Computed values

According to PBEsol, TaNbNi [Fmmm, no. 69] has a bulk resistivity at room temperature of 56 uOhm cm.
At the EAM (force field) level, AgAl7 [P-1, no. 2] shows a softest optical mode frequency at q = 0 (negative if unstable) of 95.38 1/cm.
At the r²SCAN+D3(BJ) level, CaYC4 [Cmmm, no. 65] (ε = +3% along [001], all other strain components zero) shows a density of states within about 0.2 eV of the Fermi energy of 0.148 states/eV per atom, a strain energy per atom of 6.543 meV atom⁻¹ and an axial stress under uniaxial loading (tensile positive) of 4.520 GPa.
According to rVV10, Hf2SnSe6 [P-3m1, no. 164] (ε_biax = +1.5% in the (0001) plane, all other strains zero) has a softest optical mode frequency at q = 0 (negative if unstable) of 16.22 1/cm.
At the HSE12s level, LiSe8 [C2, no. 5] shows a calculated Eg of 0.0 eV.
At the r2SCAN level, LiVOsSn [F-43m, no. 216] shows a CBM effective mass of 0.70 m_e.
At the r2SCAN level, Ta2CrCo3 [R-3m] shows a formation energy per atom of 0.0 eV atom⁻¹.
According to rVV10, TaMn4Ru [F-43m] (+1% biaxial strain in the (111) plane) has a density of states within about 0.2 eV of the Fermi energy of 1.078 states/eV per atom, a strain energy per atom of 3.521 meV atom⁻¹ and an average in-plane stress (tensile positive) of 4.617 GPa.